First-principles data

compound	space group	system	functional	result
NbW2Mo3	Cmmm	(010) surface, 4.7 Å film	DFT (r2SCAN)	average nearest-neighbor distance ⟨dNN⟩ 2.651 Å; film thickness t from the outermost nuclear positions 2.914 Å; minimum nearest-neighbour distance 2.638 Å
BaPdO3	#12	(100) face, 9.7 Å film	hybrid DFT (HSE06)	average nearest-neighbor distance ⟨dNN⟩ 2.128 Å; film thickness t from the outermost nuclear positions 7.949 Å; minimum nearest-neighbour distance 1.979 Å
Cu2In2Sb	#12	(100) face, 12.8 Å film	DFT (PBEsol)	average nearest-neighbor distance ⟨dNN⟩ 2.626 Å; film thickness t from the outermost nuclear positions 11.38 Å; minimum nearest-neighbour distance 2.361 Å
ordered Zr0.25Ti0.75Se2	#166	2D sheet, 2 layers	r²SCAN+D3(BJ)	average nearest-neighbor distance ⟨dNN⟩ 2.570 Å; thickness t measured between outermost atomic centres 9.374 Å; average layer-to-layer distance 6.276 Å